At the HSE06 hybrid DFT level, trigonal GaSc2F9 (P-3m1) (-3.6% uniaxial strain along [0001]) (remark: doubtful) shows a hole effective mass mh* harmonically averaged over directions of 3.027 m_0.

At the N12 level, tetragonal Cu2HgSbS4 (I-42m) shows an E_f of -0.11 eV atom⁻¹.

At the DFT (PBEsol) level, tetragonal In3Ru2Mn (P4/mmm) shows an E_f of 0.12 eV atom⁻¹.

According to r2SCAN meta-GGA, trigonal Al3GaAsSb3 (P3m1) (+1% biaxial strain in the (10-10) plane) has an E(ε) − E(0) of 2.093 meV/atom and a half-trace of the in-plane stress tensor (compression negative) of 1.204 GPa.

At the DFT-LDA level, C5H10N10S2 (P-1) (remark: doubtful: it includes the strain energy of another functional's geometry) shows an E_f of 0.03 eV atom⁻¹.

At the HSE06 hybrid DFT level, trigonal ZnHgMg2Te4 (P3m1) shows a lattice parameter a of 4.529 Å, a lattice parameter c of 14.84 Å, a density ρ of 5.196 g/cm3 and a mean distance to the closest neighbouring atom of 2.754 Å.

At the DFT (PBEsol) level, orthorhombic MgHg3S4 (Amm2) (remark: doubtful: the gap is so narrow that the bands may be crossed or inverted) shows a calculated band gap of 0.08 eV.

According to WC, monoclinic In5BAs6 (Pm) (remark: doubtful: it includes the strain energy of another functional's geometry) has an E_f of -0.02 eV atom⁻¹.

According to DFT (PBEsol), cubic SnFe2Zr (Fm-3m) has a Voigt–Reuss–Hill shear modulus of 107.3 GPa, a VRH Young's modulus of 271.0 GPa, a C11 of 333.1 GPa, a C12 of 119.1 GPa, a C44 of 107.5 GPa and a polycrystalline Poisson's ratio ν (Hill average) of 0.263.

According to BEEF-vdW, rhombohedral ZrRe3S4Te4 (R3m) has a density of states N(E) averaged over approximately EF ± 0.4 eV of 0.450 states/eV per atom.

At the PET-OMat-S (machine-learned potential) level, rhombohedral In3Ni8Ag (R3m) (remark: without LO-TO splitting) shows an ω_max(Γ) of 329 cm-1.

At the GW (G0W0@r2SCAN) level, triclinic C2Cl16Si6 (P-1) (at 1.5 GPa) shows a calculated minimum direct energy gap of 7.308 eV.